Relaxed structures from a DFT study of Ru(MeCp)2 adsorbed on Ru(0001) precovered with 7.5 O per nm²

They can include metastable forms and reference structures, such as a clean host or a free molecule. Learned potentials proposed many of the starting structures, and made any amorphous part.

A slab (C12H14O12Ru101), relaxed in rev-vdW-DF2 with the first 50 atoms held:
139
Lattice="13.5531 0 0 -6.7765 11.7373 0 0 0 27.5" pbc="T T F"
Ru 0 1.565 6
Ru 2.711 1.565 6
Ru 5.421 1.565 6
Ru 8.132 1.565 6
Ru 10.842 1.565 6
Ru -1.355 3.912 6
Ru 1.355 3.912 6
Ru 4.066 3.912 6
Ru 6.777 3.912 6
Ru 9.487 3.912 6
Ru -2.711 6.26 6
Ru 0 6.26 6
Ru 2.711 6.26 6
Ru 5.421 6.26 6
Ru 8.132 6.26 6
Ru -4.066 8.607 6
Ru -1.355 8.607 6
Ru 1.355 8.607 6
Ru 4.066 8.607 6
Ru 6.776 8.607 6
Ru -5.421 10.955 6
Ru -2.711 10.955 6
Ru 0 10.955 6
Ru 2.711 10.955 6
Ru 5.421 10.955 6
Ru 1.355 0.782 8.138
Ru 4.066 0.782 8.138
Ru 6.777 0.782 8.138
Ru 9.487 0.782 8.138
Ru 12.198 0.782 8.138
Ru 0 3.13 8.138
Ru 2.711 3.13 8.138
Ru 5.421 3.13 8.138
Ru 8.132 3.13 8.138
Ru 10.843 3.13 8.138
Ru -1.355 5.477 8.138
Ru 1.355 5.477 8.138
Ru 4.066 5.477 8.138
Ru 6.777 5.477 8.138
Ru 9.487 5.477 8.138
Ru -2.711 7.825 8.138
Ru 0 7.825 8.138
Ru 2.711 7.825 8.138
Ru 5.421 7.825 8.138
Ru 8.132 7.825 8.138
Ru -4.066 10.172 8.138
Ru -1.355 10.172 8.138
Ru 1.355 10.172 8.138
Ru 4.066 10.172 8.138
Ru 6.777 10.172 8.138
Ru -5.421 10.956 10.249
Ru 0.018 1.563 10.295
Ru 2.712 1.574 10.254
Ru 5.418 1.55 10.278
Ru 8.143 1.579 10.274
Ru 10.836 1.571 10.289
Ru -1.355 3.902 10.283
Ru 1.368 3.918 10.259
Ru 4.053 3.896 10.299
Ru 6.791 3.909 10.276
Ru 9.486 3.902 10.254
Ru 8.125 6.247 10.287
Ru -2.709 6.28 10.298
Ru 0.016 6.264 10.258
Ru 2.698 6.252 10.299
Ru 5.434 6.267 10.259
Ru -4.057 8.6 10.253
Ru -1.344 8.596 10.255
Ru 1.345 8.598 10.301
Ru 4.082 8.613 10.262
Ru 6.766 8.594 10.295
Ru -2.72 10.946 10.317
Ru -0.011 10.955 10.286
Ru 2.722 10.954 10.257
Ru 5.405 10.95 10.284
Ru 1.34 0.736 12.394
Ru 4.15 0.742 12.401
Ru 6.69 0.733 12.401
Ru 9.491 0.768 12.403
Ru 12.193 0.834 12.386
Ru -0.067 3.092 12.394
Ru 5.391 3.112 12.364
Ru 10.933 3.138 12.391
Ru 2.757 3.159 12.439
Ru 4.02 5.445 12.38
Ru -1.379 5.485 12.369
Ru 6.773 5.516 12.443
Ru 9.525 5.494 12.372
Ru -2.764 7.807 12.428
Ru 0.062 7.835 12.446
Ru 2.665 7.797 12.385
Ru 8.115 7.767 12.381
Ru -4.107 10.15 12.449
Ru 1.315 10.144 12.369
Ru 4.101 10.166 12.428
Ru 6.737 10.17 12.358
Ru -1.346 10.262 12.396
Ru 8.144 3.131 12.476
Ru 1.399 5.507 12.466
Ru 5.461 7.843 12.454
O 2.802 1.526 13.607
O 8.068 1.479 13.623
O 1.293 3.864 13.623
O 6.69 3.909 13.631
O 9.645 3.98 13.647
O 5.349 6.24 13.648
O 4.023 8.572 13.64
O -1.342 8.702 13.593
O 2.681 10.909 13.616
O -0.067 6.227 13.658
O -4.146 8.527 13.682
O -5.542 10.927 13.682
H 5.551 11.64 14.427
C 12.207 0.966 14.739
H 0.815 1.611 15.063
H 9.992 1.046 15.254
C -0.239 1.741 15.296
C 10.996 1.434 15.406
H 5.434 9.009 15.859
H 7.173 9.421 15.868
C 11.358 2.526 16.244
C -0.774 2.73 16.176
H 0.02 4.709 16.152
C 6.303 9.2 16.505
H 10.667 3.123 16.834
C -0.002 3.832 16.821
Ru 12.359 0.656 16.901
H 1.039 3.532 17.004
H 6.518 8.267 17.052
C 6.038 10.313 17.467
H -0.457 4.139 17.772
H 3.809 10.219 17.754
H -5.47 11.169 17.825
C 4.756 10.694 17.999
C 7.016 11.194 18.038
C 11.721 0.061 18.892
C 13.124 0.375 18.913
H 10.944 0.568 19.457
H 0.042 1.161 19.498

A slab (C12H14O12Ru101), relaxed in rev-vdW-DF2 with the first 50 atoms held:
139
Lattice="13.5531 0 0 -6.7765 11.7373 0 0 0 27.5" pbc="T T F"
Ru 0 1.565 6
Ru 2.711 1.565 6
Ru 5.421 1.565 6
Ru 8.132 1.565 6
Ru 10.842 1.565 6
Ru -1.355 3.912 6
Ru 1.355 3.912 6
Ru 4.066 3.912 6
Ru 6.777 3.912 6
Ru 9.487 3.912 6
Ru -2.711 6.26 6
Ru 0 6.26 6
Ru 2.711 6.26 6
Ru 5.421 6.26 6
Ru 8.132 6.26 6
Ru -4.066 8.607 6
Ru -1.355 8.607 6
Ru 1.355 8.607 6
Ru 4.066 8.607 6
Ru 6.776 8.607 6
Ru -5.421 10.955 6
Ru -2.711 10.955 6
Ru 0 10.955 6
Ru 2.711 10.955 6
Ru 5.421 10.955 6
Ru 1.355 0.782 8.138
Ru 4.066 0.782 8.138
Ru 6.777 0.782 8.138
Ru 9.487 0.782 8.138
Ru 12.198 0.782 8.138
Ru 0 3.13 8.138
Ru 2.711 3.13 8.138
Ru 5.421 3.13 8.138
Ru 8.132 3.13 8.138
Ru 10.843 3.13 8.138
Ru -1.355 5.477 8.138
Ru 1.355 5.477 8.138
Ru 4.066 5.477 8.138
Ru 6.777 5.477 8.138
Ru 9.487 5.477 8.138
Ru -2.711 7.825 8.138
Ru 0 7.825 8.138
Ru 2.711 7.825 8.138
Ru 5.421 7.825 8.138
Ru 8.132 7.825 8.138
Ru -4.066 10.172 8.138
Ru -1.355 10.172 8.138
Ru 1.355 10.172 8.138
Ru 4.066 10.172 8.138
Ru 6.777 10.172 8.138
Ru 0.001 1.573 10.274
Ru 2.713 1.567 10.289
Ru 5.421 1.561 10.279
Ru 8.141 1.587 10.276
Ru 10.841 1.57 10.303
Ru -1.352 3.898 10.287
Ru 1.347 3.925 10.254
Ru 4.064 3.904 10.286
Ru 6.802 3.917 10.268
Ru 9.489 3.897 10.252
Ru 2.691 6.245 10.298
Ru -2.711 6.273 10.3
Ru 0.017 6.266 10.26
Ru 5.437 6.267 10.26
Ru 8.124 6.26 10.296
Ru -4.064 8.607 10.252
Ru -1.344 8.607 10.269
Ru 1.339 8.595 10.301
Ru 4.081 8.612 10.256
Ru 6.772 8.584 10.282
Ru -5.397 10.94 10.277
Ru -2.704 10.935 10.259
Ru -0.024 10.945 10.3
Ru 5.402 10.949 10.269
Ru 2.723 10.957 10.252
Ru 1.323 0.741 12.342
Ru 6.769 10.19 12.332
Ru 6.783 0.758 12.369
Ru 9.499 0.771 12.422
Ru 12.207 0.81 12.364
Ru 4.069 0.867 12.424
Ru -0.054 3.086 12.376
Ru 2.801 3.085 12.424
Ru 5.336 3.073 12.44
Ru 10.935 3.135 12.396
Ru -1.376 5.474 12.371
Ru 4.038 5.487 12.373
Ru 6.771 5.508 12.442
Ru 9.526 5.493 12.37
Ru 2.664 7.791 12.376
Ru 5.466 7.825 12.442
Ru 8.12 7.809 12.378
Ru -4.096 10.168 12.413
Ru 1.308 10.152 12.374
Ru 4.067 10.17 12.399
Ru 8.143 3.131 12.487
Ru 1.409 5.498 12.453
Ru -2.758 7.779 12.463
Ru 0.048 7.848 12.461
Ru -1.302 10.216 12.461
O 1.331 3.826 13.588
O 6.719 3.922 13.639
O -0.051 6.212 13.643
O 4.035 8.582 13.615
O 2.683 10.912 13.637
O -2.733 11.027 13.642
O 8.097 1.492 13.661
O 9.644 3.983 13.651
O 5.361 6.243 13.667
O -4.182 8.578 13.694
O -1.342 8.611 13.654
O 4.052 2.335 13.841
C 6.816 11.481 14.236
H 6.84 10.321 14.268
H 2.261 0.177 14.713
C 1.226 0.523 14.71
H 11.389 0.062 14.804
C 12.403 0.461 14.773
H -1.825 3.414 15.403
C -0.696 1.606 15.53
C 0.731 1.632 15.489
H 1.36 2.402 15.929
C 11.965 2.631 16.145
H -4.171 9.004 16.114
Ru 6.902 11.483 16.427
H 11.012 2.19 16.47
H 6.682 8.567 16.668
H -1.102 3.116 17.003
H -3.353 10.33 16.973
C -4.091 9.522 17.08
C 6.854 9.459 17.27
C -5.415 10.049 17.532
H -3.697 8.802 17.817
H 4.772 10.067 17.864
C 5.842 10.255 17.896
C -5.65 11.223 18.331
C 6.49 11.351 18.555
H 1.898 0.159 18.698
H 12.775 0.399 19.123

A slab (C12H14O12Ru101), relaxed in rev-vdW-DF2 with the first 50 atoms held:
139
Lattice="13.5531 0 0 -6.7765 11.7373 0 0 0 27.5" pbc="T T F"
Ru 0 1.565 6
Ru 2.711 1.565 6
Ru 5.421 1.565 6
Ru 8.132 1.565 6
Ru 10.842 1.565 6
Ru -1.355 3.912 6
Ru 1.355 3.912 6
Ru 4.066 3.912 6
Ru 6.777 3.912 6
Ru 9.487 3.912 6
Ru -2.711 6.26 6
Ru 0 6.26 6
Ru 2.711 6.26 6
Ru 5.421 6.26 6
Ru 8.132 6.26 6
Ru -4.066 8.607 6
Ru -1.355 8.607 6
Ru 1.355 8.607 6
Ru 4.066 8.607 6
Ru 6.776 8.607 6
Ru -5.421 10.955 6
Ru -2.711 10.955 6
Ru 0 10.955 6
Ru 2.711 10.955 6
Ru 5.421 10.955 6
Ru 1.355 0.782 8.138
Ru 4.066 0.782 8.138
Ru 6.777 0.782 8.138
Ru 9.487 0.782 8.138
Ru 12.198 0.782 8.138
Ru 0 3.13 8.138
Ru 2.711 3.13 8.138
Ru 5.421 3.13 8.138
Ru 8.132 3.13 8.138
Ru 10.843 3.13 8.138
Ru -1.355 5.477 8.138
Ru 1.355 5.477 8.138
Ru 4.066 5.477 8.138
Ru 6.777 5.477 8.138
Ru 9.487 5.477 8.138
Ru -2.711 7.825 8.138
Ru 0 7.825 8.138
Ru 2.711 7.825 8.138
Ru 5.421 7.825 8.138
Ru 8.132 7.825 8.138
Ru -4.066 10.172 8.138
Ru -1.355 10.172 8.138
Ru 1.355 10.172 8.138
Ru 4.066 10.172 8.138
Ru 6.777 10.172 8.138
Ru 5.421 1.561 10.245
Ru -2.709 10.961 10.247
Ru 5.431 10.954 10.249
Ru -0.015 1.554 10.265
Ru 2.732 1.559 10.274
Ru 8.135 1.556 10.261
Ru 10.849 1.564 10.26
Ru -1.357 3.909 10.296
Ru 1.36 3.918 10.266
Ru 4.068 3.929 10.282
Ru 6.789 3.921 10.337
Ru 9.499 3.914 10.263
Ru -2.711 6.244 10.293
Ru 0.006 6.274 10.265
Ru 2.719 6.257 10.279
Ru 5.426 6.252 10.256
Ru 8.139 6.259 10.265
Ru -4.077 8.605 10.297
Ru -1.334 8.601 10.273
Ru 1.347 8.6 10.261
Ru 4.083 8.596 10.302
Ru 6.787 8.613 10.265
Ru -5.431 10.935 10.275
Ru -0.007 10.955 10.328
Ru 2.706 10.964 10.297
Ru 1.355 0.809 12.333
Ru 0.009 3.1 12.345
Ru 4.05 0.772 12.388
Ru 6.8 0.763 12.447
Ru 12.208 0.778 12.389
Ru 5.408 3.147 12.368
Ru 2.693 3.152 12.354
Ru 10.886 3.17 12.434
Ru -1.37 5.435 12.376
Ru 1.419 5.437 12.37
Ru 4.003 5.456 12.387
Ru 9.537 5.497 12.439
Ru -2.749 7.802 12.377
Ru 2.745 7.856 12.372
Ru -4.102 10.187 12.366
Ru -1.38 10.172 12.448
Ru 1.389 10.2 12.394
Ru 4.052 10.161 12.37
Ru 6.817 10.171 12.436
Ru 9.438 0.741 12.457
Ru 8.12 3.136 12.469
Ru 6.745 5.417 12.469
Ru 0.007 7.837 12.491
Ru 5.364 7.805 12.461
Ru 8.191 7.858 12.458
O 5.378 1.64 13.642
O 10.889 1.57 13.636
O 0.031 6.113 13.612
O 5.396 10.933 13.631
O 8.11 1.534 13.719
O 9.536 3.953 13.68
O 5.3 6.178 13.68
O 8.165 6.264 13.655
O -1.464 8.572 13.666
O 6.796 8.615 13.667
O 1.487 8.68 13.669
O -2.822 10.956 13.676
C 1.339 2.08 14.23
H 1.339 0.918 14.267
H -0.875 2.445 14.764
H 3.55 2.444 14.758
C 0.15 2.816 14.759
C 2.525 2.817 14.755
H 3.13 5.783 15.415
C 0.634 3.923 15.541
C 2.061 3.939 15.542
H 7.453 10.332 15.726
H -4.319 10.475 15.768
H -0.001 4.667 16.017
C 2.939 4.981 16.149
Ru 1.336 2.036 16.427
H 3.914 4.564 16.438
C -5.23 10.465 16.385
H 2.464 5.434 17.03
H -5.177 9.58 17.04
C -5.346 11.708 17.207
H 12.763 0.267 17.373
H 3.572 0.544 17.578
C 0.212 0.603 17.632
C 2.515 0.75 17.738
C 0.54 1.751 18.424
C 1.972 1.843 18.49
H -0.169 2.429 18.893
H 2.542 2.604 19.017

A slab (C12H14O12Ru101), relaxed in rev-vdW-DF2 with the first 50 atoms held:
139
Lattice="13.5531 0 0 -6.7765 11.7373 0 0 0 27.5" pbc="T T F"
Ru 0 1.565 6
Ru 2.711 1.565 6
Ru 5.421 1.565 6
Ru 8.132 1.565 6
Ru 10.842 1.565 6
Ru -1.355 3.912 6
Ru 1.355 3.912 6
Ru 4.066 3.912 6
Ru 6.777 3.912 6
Ru 9.487 3.912 6
Ru -2.711 6.26 6
Ru 0 6.26 6
Ru 2.711 6.26 6
Ru 5.421 6.26 6
Ru 8.132 6.26 6
Ru -4.066 8.607 6
Ru -1.355 8.607 6
Ru 1.355 8.607 6
Ru 4.066 8.607 6
Ru 6.776 8.607 6
Ru -5.421 10.955 6
Ru -2.711 10.955 6
Ru 0 10.955 6
Ru 2.711 10.955 6
Ru 5.421 10.955 6
Ru 1.355 0.782 8.138
Ru 4.066 0.782 8.138
Ru 6.777 0.782 8.138
Ru 9.487 0.782 8.138
Ru 12.198 0.782 8.138
Ru 0 3.13 8.138
Ru 2.711 3.13 8.138
Ru 5.421 3.13 8.138
Ru 8.132 3.13 8.138
Ru 10.843 3.13 8.138
Ru -1.355 5.477 8.138
Ru 1.355 5.477 8.138
Ru 4.066 5.477 8.138
Ru 6.777 5.477 8.138
Ru 9.487 5.477 8.138
Ru -2.711 7.825 8.138
Ru 0 7.825 8.138
Ru 2.711 7.825 8.138
Ru 5.421 7.825 8.138
Ru 8.132 7.825 8.138
Ru -4.066 10.172 8.138
Ru -1.355 10.172 8.138
Ru 1.355 10.172 8.138
Ru 4.066 10.172 8.138
Ru 6.777 10.172 8.138
Ru 0.017 1.562 10.302
Ru 2.711 1.573 10.254
Ru 5.418 1.55 10.278
Ru 8.145 1.578 10.274
Ru 10.837 1.57 10.294
Ru -1.355 3.901 10.286
Ru 1.367 3.917 10.257
Ru 4.054 3.895 10.298
Ru 6.79 3.909 10.275
Ru 9.485 3.902 10.253
Ru 8.125 6.248 10.286
Ru -2.71 6.279 10.297
Ru 0.016 6.263 10.257
Ru 2.699 6.252 10.298
Ru 5.434 6.267 10.258
Ru -4.057 8.6 10.253
Ru -1.344 8.597 10.254
Ru 1.345 8.597 10.3
Ru 4.083 8.614 10.262
Ru 6.766 8.595 10.295
Ru -2.72 10.946 10.316
Ru -5.421 10.957 10.251
Ru -0.012 10.956 10.285
Ru 2.722 10.954 10.258
Ru 5.406 10.954 10.288
Ru 1.34 0.74 12.399
Ru 4.15 0.742 12.401
Ru 6.69 0.734 12.4
Ru 9.491 0.768 12.407
Ru 12.194 0.835 12.399
Ru -0.07 3.089 12.399
Ru 5.391 3.112 12.363
Ru 10.935 3.136 12.395
Ru 2.758 3.156 12.437
Ru 4.02 5.444 12.378
Ru -1.378 5.486 12.366
Ru 6.773 5.516 12.442
Ru 9.524 5.495 12.37
Ru -2.762 7.806 12.426
Ru 0.061 7.836 12.443
Ru 2.664 7.796 12.384
Ru 8.115 7.766 12.381
Ru -4.105 10.15 12.446
Ru 1.313 10.143 12.367
Ru 4.102 10.169 12.428
Ru 6.733 10.168 12.36
Ru -1.347 10.262 12.396
Ru 8.142 3.131 12.475
Ru 1.399 5.508 12.463
Ru 5.462 7.843 12.453
O 2.804 1.526 13.611
O 8.066 1.48 13.624
O 1.297 3.865 13.617
O 6.69 3.909 13.631
O 9.642 3.983 13.644
O 5.347 6.238 13.645
O 4.023 8.573 13.634
O -1.341 8.703 13.592
O 2.675 10.904 13.613
O -0.067 6.229 13.655
O -4.144 8.527 13.677
O -5.54 10.926 13.675
H 5.657 11.51 14.642
C 12.246 0.835 14.851
H 0.797 1.651 15.138
H 10.009 0.871 15.25
C -0.272 1.766 15.296
C 10.979 1.346 15.361
H -0.25 4.891 15.665
C -0.904 2.872 15.95
C 11.237 2.6 15.988
H 10.482 3.26 16.409
C -0.235 4.112 16.443
H 0.818 3.921 16.694
Ru 12.284 0.988 17.06
H -0.746 4.511 17.331
H 6.248 9.948 17.649
C 5.992 10.881 18.148
H 3.752 10.748 18.342
H 1.214 0.147 18.386
C 0.136 0.172 18.526
C 4.67 11.308 18.502
C 11.557 0.868 19.099
C -0.607 1.252 19.117
H 0.884 2.801 19.213
H 10.734 1.469 19.48
C -0.039 2.493 19.724
H -0.755 3.325 19.671
H 0.204 2.328 20.786

A slab (C12H14O12Ru101), relaxed in rev-vdW-DF2 with the first 50 atoms held:
139
Lattice="13.5531 0 0 -6.7765 11.7373 0 0 0 27.5" pbc="T T F"
Ru 0 1.565 6
Ru 2.711 1.565 6
Ru 5.421 1.565 6
Ru 8.132 1.565 6
Ru 10.842 1.565 6
Ru -1.355 3.912 6
Ru 1.355 3.912 6
Ru 4.066 3.912 6
Ru 6.777 3.912 6
Ru 9.487 3.912 6
Ru -2.711 6.26 6
Ru 0 6.26 6
Ru 2.711 6.26 6
Ru 5.421 6.26 6
Ru 8.132 6.26 6
Ru -4.066 8.607 6
Ru -1.355 8.607 6
Ru 1.355 8.607 6
Ru 4.066 8.607 6
Ru 6.776 8.607 6
Ru -5.421 10.955 6
Ru -2.711 10.955 6
Ru 0 10.955 6
Ru 2.711 10.955 6
Ru 5.421 10.955 6
Ru 1.355 0.782 8.138
Ru 4.066 0.782 8.138
Ru 6.777 0.782 8.138
Ru 9.487 0.782 8.138
Ru 12.198 0.782 8.138
Ru 0 3.13 8.138
Ru 2.711 3.13 8.138
Ru 5.421 3.13 8.138
Ru 8.132 3.13 8.138
Ru 10.843 3.13 8.138
Ru -1.355 5.477 8.138
Ru 1.355 5.477 8.138
Ru 4.066 5.477 8.138
Ru 6.777 5.477 8.138
Ru 9.487 5.477 8.138
Ru -2.711 7.825 8.138
Ru 0 7.825 8.138
Ru 2.711 7.825 8.138
Ru 5.421 7.825 8.138
Ru 8.132 7.825 8.138
Ru -4.066 10.172 8.138
Ru -1.355 10.172 8.138
Ru 1.355 10.172 8.138
Ru 4.066 10.172 8.138
Ru 6.777 10.172 8.138
Ru -0.015 1.555 10.3
Ru 2.722 1.573 10.257
Ru 5.413 1.555 10.285
Ru 8.133 1.587 10.296
Ru 10.859 1.567 10.256
Ru -1.366 3.903 10.301
Ru 1.371 3.92 10.263
Ru 4.055 3.903 10.296
Ru 6.786 3.906 10.252
Ru 9.499 3.902 10.253
Ru -2.721 6.261 10.285
Ru 0.011 6.262 10.262
Ru 2.697 6.261 10.294
Ru 5.422 6.258 10.251
Ru 8.124 6.252 10.316
Ru -4.07 8.593 10.279
Ru -1.341 8.62 10.277
Ru 1.349 8.608 10.298
Ru 4.08 8.597 10.291
Ru 6.777 8.617 10.253
Ru -5.437 10.939 10.299
Ru -0.002 10.943 10.264
Ru 2.704 10.948 10.279
Ru -2.698 10.951 10.275
Ru 5.434 10.96 10.255
Ru 1.308 0.75 12.381
Ru 4.059 0.823 12.441
Ru 6.81 0.813 12.367
Ru 9.467 0.794 12.364
Ru -0.051 3.098 12.382
Ru 2.751 3.148 12.45
Ru 5.404 3.074 12.381
Ru 8.081 3.112 12.427
Ru 10.902 3.141 12.446
Ru -1.396 5.449 12.37
Ru 1.393 5.481 12.432
Ru 4.019 5.476 12.368
Ru 6.742 5.455 12.443
Ru 9.497 5.567 12.396
Ru -2.796 7.778 12.4
Ru 0.008 7.809 12.421
Ru 5.413 7.791 12.396
Ru 8.22 7.784 12.402
Ru 2.716 7.877 12.394
Ru 4.029 10.143 12.356
Ru -4.098 10.156 12.362
Ru 1.444 10.173 12.406
Ru 6.82 10.204 12.447
Ru 12.242 0.802 12.476
Ru -1.352 10.175 12.471
O 2.637 1.547 13.646
O 1.304 3.874 13.627
O 9.5 4.008 13.595
O -0.034 6.21 13.619
O -1.423 8.525 13.624
O 6.873 8.57 13.61
O 5.343 10.887 13.643
O -2.8 10.953 13.631
O 0.127 11.049 13.633
O 10.776 1.532 13.657
O 6.698 3.833 13.678
O 5.314 6.234 13.666
H 3.983 7.938 14.678
H 2.32 10.115 14.667
C 2.928 7.937 14.967
C 2.064 9.115 15.028
H 2.463 4.815 15.357
C 2.332 6.913 15.804
C 0.919 8.776 15.819
H 3.976 5.537 15.956
H 0.063 9.422 15.996
C 2.883 5.549 16.064
H 5.024 11.258 16.172
C 1.089 7.436 16.287
H 10.352 0.409 16.694
H 0.383 6.89 16.908
Ru 2.749 8.705 17.02
C 4.427 11.547 17.048
H 2.623 5.214 17.078
H 5.635 8.873 17.485
H 11.829 0.46 17.683
C 3.97 10.348 17.818
C 4.685 9.107 17.962
C 2.761 10.225 18.582
H 1.996 10.993 18.68
C 3.929 8.232 18.805
H 4.211 7.224 19.098
C 2.729 8.921 19.185
H 1.944 8.533 19.828
